Computed values

r²SCAN+SOC predicts that Na2Hg2PoO6 [#12] has a valence-band spin splitting of 0.00 meV, a valence-band spin-splitting coefficient α of 0.00 eV Å, a spin splitting ΔCB of 0.00 meV and a conduction-band spin-splitting constant α of 0.00 eV Å.
r²SCAN+SOC gives Bi3O4F [#15] a valence-band spin splitting of 0.00 meV, a valence-band spin-splitting coefficient α of 0.00 eV Å, a spin splitting ΔCB of 0.00 meV and a conduction-band spin-splitting constant α of 0.00 eV Å.
r²SCAN+SOC predicts that Ba2B2O5 [P21/c] has a valence-band spin splitting of 0.00 meV, a valence-band spin-splitting coefficient α of 0.00 eV Å, a spin splitting ΔCB of 0.00 meV and a conduction-band spin-splitting constant α of 0.00 eV Å.
r²SCAN+SOC predicts that In3IBr2 [#139] has a valence-band spin splitting of 0.00 meV, a valence-band spin-splitting coefficient α of 0.00 eV Å, a spin splitting ΔCB of 0.00 meV and a conduction-band spin-splitting constant α of 0.00 eV Å.
r²SCAN+SOC predicts that Rb4H2IBr [#10] has a valence-band spin splitting of 0.00 meV, a valence-band spin-splitting coefficient α of 0.00 eV Å, a spin splitting ΔCB of 0.00 meV and a conduction-band spin-splitting constant α of 0.00 eV Å.
r²SCAN+SOC gives ordered Cs2Cd0.5Zn0.5Pb [#12] a valence-band spin splitting of 0.00 meV, a valence-band spin-splitting coefficient α of 0.00 eV Å, a spin splitting ΔCB of 0.00 meV and a conduction-band spin-splitting constant α of 0.00 eV Å.
r²SCAN+SOC predicts that Ba2WO3F4 [Cc] has a valence-band spin splitting of 1 meV, a spin splitting ΔCB of 24 meV and a conduction-band spin-splitting constant α of 0.24 eV Å.
r²SCAN+SOC gives MgAl2O4 spinel [#227] a valence-band spin splitting of 0.00 meV, a valence-band spin-splitting coefficient α of 0.00 eV Å, a spin splitting ΔCB of 0.00 meV and a conduction-band spin-splitting constant α of 0.00 eV Å.
r²SCAN+SOC gives Ca4SiBr4 [#12] a valence-band spin splitting of 0.00 meV, a valence-band spin-splitting coefficient α of 0.00 eV Å, a spin splitting ΔCB of 0.00 meV and a conduction-band spin-splitting constant α of 0.00 eV Å.
r²SCAN+SOC predicts that TeBr2 [P1] has a valence-band spin splitting of 76 meV, a spin splitting ΔCB of 240 meV and a conduction-band spin-splitting constant α of 1.4 eV Å.
r²SCAN+SOC predicts that Rb3VTe2Se2 [#42] has a valence-band spin splitting of 0.00 meV, a valence-band spin-splitting coefficient α of 0.09 eV Å, a spin splitting ΔCB of 0.00 meV and a conduction-band spin-splitting constant α of 0.06 eV Å.
r²SCAN+SOC gives ordered RbMg0.5Zn0.5F3 [#225] a valence-band spin splitting of 0.00 meV, a valence-band spin-splitting coefficient α of 0.00 eV Å, a spin splitting ΔCB of 0.00 meV and a conduction-band spin-splitting constant α of 0.00 eV Å.
r²SCAN+SOC gives CsRb2YF6 [#12] a valence-band spin splitting of 0.00 meV, a valence-band spin-splitting coefficient α of 0.00 eV Å, a spin splitting ΔCB of 0.00 meV and a conduction-band spin-splitting constant α of 0.00 eV Å.
r²SCAN+SOC gives P2S7 [#2] a valence-band spin splitting of 0.00 meV, a valence-band spin-splitting coefficient α of 0.00 eV Å, a spin splitting ΔCB of 0.00 meV and a conduction-band spin-splitting constant α of 0.00 eV Å.
r²SCAN+SOC gives TlCeAlS4 [P21/m] a valence-band spin splitting of 0.00 meV, a valence-band spin-splitting coefficient α of 0.00 eV Å, a spin splitting ΔCB of 0.00 meV and a conduction-band spin-splitting constant α of 0.00 eV Å.
r²SCAN+SOC gives SnB2S4 [#14] a valence-band spin splitting of 0.00 meV, a valence-band spin-splitting coefficient α of 0.00 eV Å, a spin splitting ΔCB of 0.00 meV and a conduction-band spin-splitting constant α of 0.00 eV Å.